monoclinic LaYNi (P2₁/m) by r²SCAN -> main component Vzz of the EFG tensor at Ni 4.76 ×10²¹ V/m², electric field gradient asymmetry η at the nickel nucleus 0.19, Ni quadrupolar coupling constant CQ (absolute value) 18.6 MHz, highest ν_NQR(Ni) 9.38 MHz